gaseous Ag(dmae) (name: (2-dimethylaminoethoxo)silver) was studied in ωB97M-V//ωB97X-D3(BJ), where its Ag 5s weight in the excess-electron MO of the rearranged anion equals 75 %, its O 2p weight in the excess-electron MO of the rearranged anion equals 8 %, its excess-electron orbital weight outside the occupied shells of the isolated atoms (rearranged anion) equals 13 % and its RMS radius of the excess-electron orbital in the rearranged anion equals 2.3 Å.